First-principles data

At the PBEsol on rescaled r2SCAN geometries level, a free-standing 4.96 nm thick (010) film of TiSi2 in Cmcm (36 atomic layers, both faces Si-terminated and cut 1.99 Å above the next Ti layer, 300 K, current along [001]) (remark: not checked against measurements) shows a ballistic conductance per unit width at E − E_F = -0.2 eV of 26.6 G₀/nm, a ballistic conductance per unit width at E − E_F = -0.1 eV of 26.6 G₀/nm, a ballistic conductance per unit width at E − E_F = +0.1 eV of 25.0 G₀/nm and a ballistic conductance per unit width at E − E_F = +0.2 eV of 24.6 G₀/nm.
At the PBEsol + non-self-consistent spin-orbit coupling on rescaled r2SCAN geometries level, a free-standing 0.72 nm thick (0001) film of TaN in P-6m2, #187 (5 atomic layers, both faces Ta-terminated, with 6.7 F atoms/nm² adsorbed in an ordered layer on the top face, 300 K, current along [11-20]) (remark: not checked against measurements; functionals differ widely on its moments) shows a ballistic conductance per unit width at E − E_F = -0.2 eV of 5.39 G₀/nm, a ballistic conductance per unit width at E − E_F = -0.1 eV of 4.92 G₀/nm, a ballistic conductance per unit width at E − E_F = +0.1 eV of 3.62 G₀/nm and a ballistic conductance per unit width at E − E_F = +0.2 eV of 2.87 G₀/nm.